Calculations on a Wᵢ center in GaN (gallium mononitride) (charge +1, spin 1/2, about Cs symmetry, nucleus: Ga with 2 N at 1.87 to 1.89 Å and 1 W at 2.34 Å, 2.34 Å from the atom with the most spin, mean of 2 alike) with PBEsol on HSE06 geometries (remark: the isotropic part lacks core polarization) yield an A_iso(⁶⁹Ga) of 110 MHz and an axial hyperfine coupling constant b of ⁶⁹Ga (with A∥ = a + 2b) of 14.1 MHz.
Calculations on N on P's site next to a vacancy of Ga in zinc-blende GaP (F-43m) (charge -1, spin 1, about C3v symmetry, nucleus: Ga with 4 P at 2.36 to 2.39 Å, 2.36 Å from the atom with the most spin, mean of 6 alike) with r²SCAN on HSE06 geometries (remark: the isotropic part lacks core polarization; in a test radical the isotropic part was over 25% off the all-electron value) yield an A_iso(⁶⁹Ga) of -7.14 MHz and an axial hyperfine coupling constant b of ⁶⁹Ga (with A∥ = a + 2b) of 2.97 MHz.
With HSE06, we obtain for In on Ga's site next to a vacancy of Ga in β-Ga2O3 (C2/m) (charge -1, spin 1, on the Ga site with 4 O at a mean 1.84 Å and the Ga site with 6 O at a mean 2.00 Å, about Cs symmetry, nucleus: Ga with 6 O at 1.91 to 2.09 Å, 1.98 Å from the atom with the most spin, mean of 2 alike) (remark: the isotropic part lacks core polarization) an A_iso(⁶⁹Ga) of -42.4 MHz and an axial hyperfine coupling constant b of ⁶⁹Ga (with A∥ = a + 2b) of -0.22 MHz.
With r²SCAN on HSE06 geometries, we obtain for Be_Ga-As_Ga in GaAs (gallium monoarsenide) (charge 0, spin 1/2, about Cs symmetry, nucleus: Ga with 4 As at 2.45 to 2.46 Å, 6.13 Å from the atom with the most spin) (remark: the isotropic part lacks core polarization; in a test radical the isotropic part was over 25% off the all-electron value) an A_iso(⁶⁹Ga) of 45.1 MHz and an axial hyperfine coupling constant b of ⁶⁹Ga (with A∥ = a + 2b) of 1.62 MHz.
With PBEsol on HSE06 geometries, we obtain for Zn_Ga-W_In in monoclinic InGaZnO₄ (indium gallium zinc oxide) (P2/m) (Ga and Zn ordered in rows, charge 0, spin 1, on the In site with 6 O at a mean 2.19 Å, about Cs symmetry, nucleus: Ga with 5 O at 1.86 to 2.16 Å, 3.6 Å from the atom with the most spin) (remark: sensitive to the k-mesh; rough, as it's sensitive to the k-mesh; the isotropic part lacks core polarization) an A_iso(⁶⁹Ga) of 3.57 MHz and an axial hyperfine coupling constant b of ⁶⁹Ga (with A∥ = a + 2b) of 0.50 MHz.
Calculations on Ga_Al-C_O in alpha-aluminum(III) oxide (R3̄c) (charge +1, spin 1/2, about C1 symmetry, nucleus: Ga with 5 O at 1.89 to 2.11 Å and 1 C at 2.01 Å, part of the defect, 2.01 Å from the atom with the most spin) with r²SCAN on HSE06 geometries (remark: this charge is never the stable one; the isotropic part lacks core polarization; in a test radical the isotropic part was over 25% off the all-electron value) yield an A_iso(⁶⁹Ga) of 134 MHz and an axial hyperfine coupling constant b of ⁶⁹Ga (with A∥ = a + 2b) of 16.2 MHz.
With r²SCAN on HSE06 geometries, we obtain for Ga_Si-As_Si in quartz (silicon(IV) oxide) (P3₂21) (charge +1, spin 1/2, about C1 symmetry, nucleus: Ga with 4 O at 1.75 to 1.94 Å, part of the defect, 1.94 Å from the atom with the most spin) (remark: HSE06, which gave the structure, may spread the hole too far; the isotropic part lacks core polarization; in a test radical the isotropic part was over 25% off the all-electron value) an A_iso(⁶⁹Ga) of -66.7 MHz and an axial hyperfine coupling constant b of ⁶⁹Ga (with A∥ = a + 2b) of -1.31 MHz.